Computed values

formula & space group & case & method & remark & result \\
\hline
Au₄Ag₂In₃ & C2/m & - & HSEsol+SOC & - & average volume per atom 18.7 Å^3/atom \\
Mg₂LaTaO₆ & R3̄ & +1% axial strain in the [112̄0] direction & PBEsol & - & average volume per atom 12.8 Å^3/atom \\
Cu₂STe & I4̄2d & - & r²SCAN & - & E_form -0.18 eV/atom \\
BiCrI₆ & C2 & - & rVV10 & - & lowest ω_opt(Γ) (< 0 if imaginary) 27.70 1/cm \\
NpOSe & P4/nmm & +1.6% uniaxial strain along [100] & HSE06 & doubtful: the cells may be in different spin or electronic states, so their differences needn't come from the stated change & magnetic moment per atom 1.00 μ_B/atom \\
Mg₂Pb₂ZnSe₅ & Imm2 & - & r²SCAN & - & electron effective mass 0.58 m_e \\
C₂N₄O₄Te₃ & C2/c & at a pressure of 6 GPa & MN12-SX & - & theoretical bandgap energy 0.57 eV \\
NaCuSe & Cmme & +2% (001) biaxial strain & PBEsol & - & largest Cu–ligand distance in the first coordination shell 2.254 angstrom; (001) out-of-plane strain -4.090 % \\